## clean (0001) surface of ruthenium, bis(ethylcyclopentadienyl)ruthenium adsorbed on a full inhibitor layer of benzenethiol (bound by PhSH → C6H5S* + ½ H2; 1.9 per nm²), less one molecule per cell,, in-plane cell area 1.57 nm², pressure of the gas 10 Pa
transition-state theory on rev-vdW-DF2//r²SCAN+rVV10 results
remark: not checked against measurements; the inhibitors move aside, over an unknown barrier; with estimated vibrations
base-10 logarithm of the equilibrium fractional coverage of the intact adsorbate at 250 °C, without reactions: 0.0

## amorphous SiO2 with 4.1 OH per 100 Å² of surface, MoCl5 adsorbed on a full inhibitor layer of (dimethylamino)dimethyl(octyl)silane (bound by SiMe2(nOct)(NMe2) + H* → SiC10H23* + C2H7N; 2.8 per nm²), less one molecule per cell,, in-plane cell area 1.45 nm², pressure of the gas 10 Pa
transition-state theory on r²SCAN+rVV10 results
remark: not checked against measurements; a better pose may have been missed; one patch of a glass that a learned potential made; the reference layer relaxed to a lower form; the slab has a lower form; with estimated vibrations
base-10 logarithm of the equilibrium fractional coverage of the intact adsorbate at 400 °C, without reactions: -8.6

## amorphous WO3 with 4.1 OH per nm² (a model of tungsten's native oxide), carrying the product of O-H* + Ru(acac)3 → O-Ru(acac)2* + Hacac, H2 adsorbed, in-plane cell area 1.46 nm², pressure of the gas 10 Pa
transition-state theory on HSE06-D3(BJ)//r²SCAN+rVV10 results
remark: not checked against measurements; one patch of a glass that a learned potential made; the precursor's own reaction is doubtful
base-10 logarithm of the equilibrium fractional coverage of the intact adsorbate at 250 °C, without reactions: -8.0

## OH-terminated disordered RuO2 layer on Ru(0001) at 3.8 OH/nm², modelling native ruthenium oxide, tricarbonyl(trimethylenemethane)ruthenium adsorbed on a full inhibitor layer of acetylacetone (enol) (bound by Hacac + OH* → C5H7O2* + H2O; 2.5 per nm²), in-plane cell area 1.57 nm², pressure of the gas 10 Pa
transition-state theory on optB88-vdW//r²SCAN+rVV10 results
remark: not checked against measurements; its electronic state is in doubt; one patch of a glass that a learned potential made; with estimated vibrations
base-10 logarithm of the equilibrium fractional coverage of the intact adsorbate at 250 °C, without reactions: -3.3

## clean TiN(100), bis(ethylcyclopentadienyl)ruthenium adsorbed on a full inhibitor layer of benzaldehyde (bound by benzaldehyde → benzaldehyde*; 2.2 per nm²), less one molecule per cell,, in-plane cell area 1.78 nm², pressure of the gas 10 Pa
transition-state theory on optB88-vdW//r²SCAN+rVV10 results
remark: not checked against measurements; with estimated vibrations
base-10 logarithm of the equilibrium fractional coverage of the intact adsorbate at 250 °C, without reactions: 0.0

## a-HfO2 with 6.7 F/nm², tricarbonyl(trimethylenemethane)ruthenium adsorbed on a full inhibitor layer of butanethiol (bound by BuSH + F* → C4H9S* + HF; 4.2 per nm²), in-plane cell area 1.19 nm², pressure of the gas 10 Pa
transition-state theory on optB88-vdW//r²SCAN+rVV10 results
remark: not checked against measurements; one patch of a glass that a learned potential made; the slab has a lower form; with estimated vibrations
base-10 logarithm of the equilibrium fractional coverage of the intact adsorbate at 250 °C, without reactions: -6.0

## amorphous Al2O3 with 7.2 OH per nm², carrying the product of O-H* + MoCp2H2 → O-MoH2(C5H5)* + CpH, H2 adsorbed, in-plane cell area 1.11 nm², pressure of the gas 10 Pa
transition-state theory on optB88-vdW//r²SCAN+rVV10 results
remark: not checked against measurements; one patch of a glass that a learned potential made; the slab has a lower form
base-10 logarithm of the equilibrium fractional coverage of the intact adsorbate at 250 °C, without reactions: -7.2

## clean (110) surface of tungsten, HfCl4 adsorbed on a full inhibitor layer of benzenethiol (bound by PhSH → C6H5S* + ½ H2; 2.0 per nm²), less one molecule per cell,, in-plane cell area 1.48 nm², pressure of the gas 10 Pa
transition-state theory on rev-vdW-DF2//r²SCAN+rVV10 results
remark: not checked against measurements; with estimated vibrations
base-10 logarithm of the equilibrium fractional coverage of the intact adsorbate at 250 °C, without reactions: 0.0